First-principles data

a-Ga-Zn-O (cation ratio Ga:Zn = 1:2), Ga atom (bonded to 4 O; 2.49 Å from the defect) at an O vacancy (charge +2; the missing O was bonded to 2 Ga and 2 Zn; nearest metals Zn at 2.1 Å, Ga at 2.2 Å, Ga at 2.5 Å, Zn at 2.6 Å and Zn at 3.1 Å)
functional: r²SCAN
remark: such values missed their lab check; a learned potential made the glass; includes a lasting rearrangement of the glass
quadrupole coupling C_Q of ⁷¹Ga: 35.6 MHz
field-gradient asymmetry η: 0.09

(111) slab in vacuum with 5 cation layers cut from bulk rhombohedral HfO2 (space group R3), (hkl) referred to 5.1 × 5.1 × 5.1 Å, 1 HF adsorbed on either face per 44 Å² cell, faces denoted by the polarization sense as cut
functional: r²SCAN+rVV10
remark: not checked against measurements; the film left that phase as it relaxed, and what it became depends on the search
mean bond length in cation layer 1 (counted from the polarization's positive face): 2.116 Å
mean bond length in cation layer 2 (counted from the polarization's positive face): 2.143 Å
mean bond length in cation layer 3 (counted from the polarization's positive face): 2.146 Å
mean bond length in cation layer 4 (counted from the polarization's positive face): 2.143 Å
mean bond length in cation layer 5 (counted from the polarization's positive face): 2.116 Å

aqueous cleavage of the Si-O bond of Si(OH)2-O in the ring Si(OH)2O(SiH2O) (a cluster model of strained SiO2) by HF with HCl, 3 additional explicit water molecules, 1 M preassociated etchant, associative pathway
functional: PBE0-D3(BJ)/SMD//B3LYP-D4
remark: this method missed its lab check
Gibbs energy of the reactant complex relative to the separated reactants (25 °C): 10.0 kJ/mol
Gibbs energy of the first transition state relative to the separated reactants (Si-F forms, 25 °C): 29.3 kJ/mol
Gibbs energy of the product complex relative to the separated reactants (25 °C): -106.9 kJ/mol

the gas-phase reaction Ru(C2H5)Cp(CO)2 + C6H5OH → Ru(OC6H5)Cp(CO)2 + C2H6, second reactant: a molecular model of a phenolic hydroxyl; surface modeled: an oxidised carbon mask, or a resist
functional: r²SCAN-D4//ωB97X-D3(BJ)
remark: not checked against measurements
transition-state enthalpy at 298 K (relative to the separated reactants, singlet path, step 1 of 2): 129.0 kJ/mol